We ran GGA-PBE on the neutral copper vacancy in PtCuAl₃ in P3̄m1 (30-atom cell, from the pure elements) and found that its E_form is 0.66 eV. When Sr₂MgB₂O₆(100) surface in C2/m (12.0 Å film) is calculated with HSE06@PBE, the E_vac − E_VBM is 5.76 eV. When Hg2InGa3Se8 in C2 is calculated with GGA-PBE (remark: doubtful: it includes the strain energy of another functional's geometry), the E_f is -0.55 eV atom⁻¹. We ran LDA on a sheet of SnGeSb4Se4Te4 in Cm (1 layer) (remark: doubtful) and found that its EA is 5.06 eV.